Simulation summary

O segregated at the Σ7 (321)[-111] symmetric tilt grain boundary in fcc Rh, one solute per 0.81 nm² of boundary area
functional: RPBE
remark: the same calculation in r2SCAN missed its lab check
minimum segregation energy over all sites, relative to an interstitial site in bulk Rh (negative if bound): -0.94 eV